Computed values

crystal  space group  method  result
TiNbZnSn  Pmmm, #47  DFT-r2SCAN  size of the Nb NMR quadrupolar coupling CQ 41.5 MHz; highest Nb NQR frequency 6.47 MHz; Vzz(Zn) -6.75 ×10²¹ V/m²; η of the EFG at Zn 0.11; size of the Zn NMR quadrupolar coupling CQ 19.9 MHz; highest Zn NQR frequency 5.96 MHz
K8Bi2Po  Immm, #71  r2SCAN+rVV10  K 3p orbital occupancy per atom 6.0; centroid of the occupied K 3p PDOS (E_VBM = 0) -15.03 eV; Bi 6s orbital occupancy per atom 1.8; centroid of the occupied Bi 6s PDOS (E_VBM = 0) -9.01 eV; Bi 6p orbital occupancy per atom 4.8; centroid of the occupied Bi 6p PDOS (E_VBM = 0) -0.41 eV
La6Ti3S14  P3  DFT-r2SCAN  average QTAIM charge of La 1.94 e; average QTAIM charge of Ti 1.71 e; average QTAIM charge of S -1.20 e
KCeCr2O8  P-3m1, #164  r2SCAN+U  electron band mass 3.10 mₑ